Computed values

CaPt3O6 (space group Cmmm) / PBEsol, at 300 K with vibrations / PBEsol volume at room temperature including vibrational effects: 11.87 Å^3/atom
TiNbO2 (titanium niobium oxide) (space group R-3m) / r²SCAN / largest site-resolved magnetic moment: 0.07 Bohr magnetons / saturation magnetisation μ_0M_s: 0.03 T / absolute value of the spin polarization at E_F: 21 %